DFT results

Calculations on intermetallic Cs₄Au₃Tl in Pmm2 with r²SCAN yield a NN Au–Tl separation of 2.84 angstrom, a dNN(Au–Au) of 2.94 angstrom and a NN Cs–Au separation of 3.61 angstrom.
With r²SCAN, we obtain for SrIrB in Cmce a NN Ir–B separation of 2.06 angstrom and a NN Sr–B separation of 3.20 angstrom.
With r2SCAN+U+rVV10, we obtain for Cs₃Rb₃VI₈ (cesium rubidium vanadium iodide) in R3̄m a NN V–I separation of 2.94 angstrom, a NN Rb–I separation of 3.59 angstrom and a NN Cs–I separation of 3.76 angstrom.
With r²SCAN, we obtain for intermetallic Y₃ZnSn₃ in C2/m a NN Zn–Sn separation of 2.70 angstrom, a dNN(Sn–Sn) of 2.99 angstrom and a NN Y–Sn separation of 3.09 angstrom.
With r2SCAN+rVV10, we obtain for Rb₄LaNp₃S₈ (rubidium lanthanum neptunium sulfide) in R3̄m a NN Np–S separation of 2.84 angstrom, a NN La–S separation of 2.89 angstrom and a NN Rb–S separation of 3.31 angstrom.
Calculations on Ba8Pd3Au in R-3m with r2SCAN+rVV10 yield a NN Ba–Pd separation of 3.15 angstrom and a NN Ba–Au separation of 3.23 angstrom.
Calculations on intermetallic HfNb₄Mn₅ in P4/mmm with r²SCAN yield a NN Nb–Mn separation of 2.60 angstrom and a NN Hf–Mn separation of 2.73 angstrom.
With r2SCAN+rVV10, we obtain for KTl₂TmCl₆ (potassium thallium thulium chloride) in R3̄ a NN Tm–Cl separation of 2.58 angstrom, a NN K–Cl separation of 3.03 angstrom and a NN Tl–Cl separation of 3.19 angstrom.
With r²SCAN, we obtain for intermetallic Sr₆PdPt in R3̄ a NN Sr–Pt separation of 3.01 angstrom and a NN Sr–Pd separation of 3.05 angstrom.
Calculations on LaPrCr₂O₈ (lanthanum praseodymium chromium oxide) in I4̄m2 with r2SCAN+U yield a NN Cr–O separation of 1.70 angstrom, a NN La–O separation of 2.46 angstrom and a NN Pr–O separation of 2.46 angstrom.
With r2SCAN+U+rVV10, we obtain for KTl₃Mn₂Cl₉ (potassium thallium manganese chloride) in P3̄m1 a NN Mn–Cl separation of 2.36 angstrom, a NN K–Cl separation of 3.01 angstrom and a NN Tl–Cl separation of 3.28 angstrom.
Calculations on intermetallic Ca₃Pd₅In₆ in Pmmn with r²SCAN yield a NN Pd–In separation of 2.72 angstrom, a NN Ca–Pd separation of 3.09 angstrom and a NN Ca–In separation of 3.11 angstrom.
Calculations on LaCoNiAs2 in P4/nmm with r²SCAN yield a NN Co–As separation of 2.35 angstrom, a NN Ni–As separation of 2.46 angstrom and a NN La–Ni separation of 3.16 angstrom.
Calculations on Pb₂AcPaSe₆ (lead actinium protactinium selenide) in R3 with r2SCAN+rVV10 yield a NN Pa–Se separation of 2.76 angstrom, a NN Pb–Se separation of 2.99 angstrom and a NN Ac–Se separation of 3.05 angstrom.
Calculations on Ti₂Ta₂VB₆ (titanium tantalum vanadium boride) in Cmmm with r²SCAN yield a dNN(B–B) of 1.71 angstrom, a NN Ti–B separation of 2.29 angstrom, a NN Ta–B separation of 2.36 angstrom and a NN V–B separation of 2.38 angstrom.
With r2SCAN+rVV10, we obtain for Sr₅As₂P₆ in C2/m a dNN(P–P) of 2.18 angstrom, a NN As–P separation of 2.30 angstrom and a NN Sr–P separation of 3.02 angstrom.